Computed values

Formula, Symmetry, System, Theory, Remark, Surface energy [J/m2]
LiLaV2O6 (lithium lanthanum vanadium oxide), Cmmm, (001)-oriented surface, r2SCAN, -, 1.01
Sc2(CN2)3 (scandium carbodiimide), R-3c, (01-12)-oriented surface, r2SCAN, -, 0.55
Zr2BO8P, I-4, (103)-oriented surface, r2SCAN, -, 0.95
Hg2TeI2, I-42d, (101) surface, r2SCAN+rVV10, perhaps lowered by a distortion, 0.11